formula; symmetry; case; method; remark; principal ¹¹⁹Sn hyperfine coupling constant of smallest magnitude [MHz]; principal ¹¹⁹Sn hyperfine coupling constant of intermediate magnitude [MHz]; largest-magnitude principal value of the ¹¹⁹Sn hyperfine tensor [MHz]
α-quartz silicon dioxide; -; tin substitutional on silicon paired with a magnesium substitutional on silicon, charge -1, spin 1/2, about C1 symmetry, nucleus: Sn with 4 O at 1.90 to 1.93 Å, part of the defect, 1.93 Å from the atom with the most spin; HSE06; "HSE06, which gave the structure, may spread the hole too far; the isotropic part lacks core polarization"; 438; 462; 482
rutile SnO2; P42/mnm; Ca on Sn's site, charge -1, spin 1/2, about Cs symmetry, nucleus: Sn with 6 O at 1.99 to 2.08 Å, 4.77 Å from the atom with the most spin; HSE06; the isotropic part lacks core polarization; 12.4; 12.5; 13.2
wurtzite gallium(III) nitride; #186; tin substitutional on gallium paired with a lithium substitutional on gallium, charge 0, spin 1/2, about C1 symmetry, nucleus: Sn with 4 N at 2.00 to 2.08 Å, part of the defect, 4.67 Å from the atom with the most spin; HSE06; the isotropic part lacks core polarization; 8.02; 10.2; 10.6